cubic YPd3(100)/tetragonal MoSi2(001) interface by r²SCAN+rVV10 -> work of separation 4.23 J/m², shortest distance across 2.25 Å, contact potential 0.196 eV